According to Boltzmann transport at a constant relaxation time (r2SCAN's bands fitted to HSE06's, with spin-orbit coupling), rhombohedral GeSb₂Te₄ (temperature: 600, bands: hse06, doping: 20) has a Seebeck coefficient at 600 K and a hole concentration of 10²⁰ cm⁻³ in the constant relaxation time approximation of 173 μV/K, a hole conductivity effective mass m*_c (p = 10²⁰ cm⁻³, T = 600 K) of 0.25 mₑ, a complexity factor N_v*K* at a hole doping level of 10²⁰ cm⁻³ and T = 600 K of 5.7, a power factor S²σ at optimal hole doping at 600 K for a relaxation time of 10 fs of 38.5 μW/(cm K²), a (S²σ)_max for hole doping along the highest-PF axis (CRTA, τ = 10 fs, T = 600 K) of 40.1 μW/(cm K²) and a peak σS² along the most favourable axis relative to σS² along the least favourable axis at equal p-type doping (600 K) of 1.1.

According to Boltzmann transport at a constant relaxation time (r2SCAN's bands fitted to HSE06's, with spin-orbit coupling), ZrTeS (C2/m, monoclinic) (temperature: 600, bands: hse06, doping: 20) has a Seebeck coefficient at 600 K and a hole concentration of 10²⁰ cm⁻³ in the constant relaxation time approximation of 112 μV/K, a hole conductivity effective mass m*_c (p = 10²⁰ cm⁻³, T = 600 K) of 0.28 mₑ, a complexity factor N_v*K* at a hole doping level of 10²⁰ cm⁻³ and T = 600 K of 2.1, a power factor S²σ at optimal hole doping at 600 K for a relaxation time of 10 fs of 12.8 μW/(cm K²), a (S²σ)_max for hole doping along the highest-PF axis (CRTA, τ = 10 fs, T = 600 K) of 28.1 μW/(cm K²) and a peak σS² along the most favourable axis relative to σS² along the least favourable axis at equal p-type doping (600 K) of 149.4.

At the Boltzmann transport at a constant relaxation time (r2SCAN's bands fitted to HSE06's, with spin-orbit coupling) level, CrSi₂ (I4/mmm, tetragonal) shows a Seebeck coefficient at 600 K and a hole concentration of 10²⁰ cm⁻³ in the constant relaxation time approximation of 132 μV/K, a peak σS² along the most favourable axis relative to σS² along the least favourable axis at equal p-type doping (600 K) of 32.2, a complexity factor (n-type, 10²⁰ carriers/cm³, 600 K) of 1.4 and a complexity factor N_v*K* at a hole doping level of 10²⁰ cm⁻³ and T = 600 K of 2.9.